{"compound": "BP", "space_group": "P63/mmc", "system": "sheet, 4 layers", "method": "rVV10", "remark": "doubtful: the gap is so narrow that the bands may be inverted", "mean electron effective mass [electron masses]": 0.05}
{"compound": "ordered YTa0.5Nb0.5O4", "space_group": "C222", "method": "GGA-PBE", "remark": "doubtful", "mean electron effective mass [electron masses]": 0.50}
{"compound": "ordered Sn0.05Ge0.05Si0.9", "space_group": "Cm", "method": "BLYP", "remark": "doubtful", "mean electron effective mass [electron masses]": 0.28}
{"compound": "NbSeSBr2", "space_group": "C2/m", "method": "r²SCAN", "mean electron effective mass [electron masses]": 1.34}
{"compound": "HfZrTiNi3Sn3", "space_group": "Cm", "method": "GGA-PBEsol", "remark": "doubtful", "mean electron effective mass [electron masses]": 0.61}
{"compound": "LiSbO2", "space_group": "P4mm", "system": "sheet, 3 layers", "method": "r²SCAN", "mean electron effective mass [electron masses]": 0.37}
{"compound": "BiSb3Te6", "space_group": "Cm", "system": "sheet, 1 layer", "method": "PBE+D3(BJ)", "mean electron effective mass [electron masses]": 0.10}
{"compound": "Na3Cl2Br", "space_group": "P-6m2", "method": "PBEsol+D3", "mean electron effective mass [electron masses]": 0.37}
{"compound": "InGaBP3", "space_group": "P3m1", "method": "r²SCAN", "mean electron effective mass [electron masses]": 0.17}
{"compound": "AgMg2GaSe2S2", "space_group": "Pmn21", "method": "GGA-PBEsol", "mean electron effective mass [electron masses]": 0.17}
{"compound": "AlScO3", "space_group": "R32", "method": "PW91", "mean electron effective mass [electron masses]": 1.85}
{"compound": "antimony trisulfide", "space_group": "Pnma", "system": "ultrathin sheet, 2 ML", "method": "PBE+D3", "mean electron effective mass [electron masses]": 0.27}
{"compound": "SnSSe", "space_group": "Cm", "method": "r2SCAN+D3(BJ)", "mean electron effective mass [electron masses]": 0.38}
{"compound": "ordered W0.5Mo0.5S0.5Te1.5", "space_group": "Imm2", "method": "SCAN", "mean electron effective mass [electron masses]": 0.61}
{"compound": "Al5InP5As", "space_group": "R3", "method": "PBE+D3(BJ)", "mean electron effective mass [electron masses]": 0.34}
{"compound": "ordered In0.6Ga0.4P0.4As0.6", "space_group": "R3m", "method": "r2SCAN+D4", "remark": "doubtful: the gap is so narrow that the bands may be inverted", "mean electron effective mass [electron masses]": 0.04}